{"formula": "MgCd2Hg2Te5", "sg": "Cm", "xc": "PBEsol", "volume [Å³/atom]": 34.2}
{"formula": "MoRu2Al6", "sg": "No. 69", "xc": "SevenNet-l3i5 (machine-learned potential)", "volume [Å³/atom]": 14.4}